According to PBEsol ΔSCF on r2SCAN geometries, a defect pair of Si-site P and a Zr-site vacancy in zircon (O₄SiZr) (charge -1, atom: O with 1 O at 1.49 Å and 1 Si at 1.70 Å, 1.9 Å from the defect) (remark: such values missed their lab check; less sure, as charge may have moved towards the hole) has an O 1s core-level binding energy shift from the defect-free crystal of 1.55 eV.

According to HSE, a defect pair of Al-site Be and a N-site vacancy in 2H-AlN (net magnetization 1 μB (q = +1), 0 μB (q = 0)) (remark: such values missed their lab check) has an E_rel (q = +1, from the q = 0 geometry) of 1.09 eV, an electron–phonon coupling strength (Huang–Rhys factor) in charge state +1, from the geometry of charge state 0 of 28, an energy of the effective phonon mode at charge +1, 1D configuration coordinate for the +1/0 transition of 35 meV, an E_rel (q = 0, from the q = +1 geometry) of 1.21 eV, an electron–phonon coupling strength (Huang–Rhys factor) in charge state 0, from the geometry of charge state +1 of 25 and an energy of the effective phonon mode at charge 0, 1D configuration coordinate for the +1/0 transition of 43 meV.